Calculated properties

1. Ge-I, substitutional S, experimental lattice constants, q = 0, C_3v point group: DFT-r2SCAN (remark: the structure may be metastable in r2SCAN; may depend on the cell's size and k-points) mean S–Ge distance (defect S to 3 Ge neighbours) 2.391 Å, net μ_spin 0 μ_B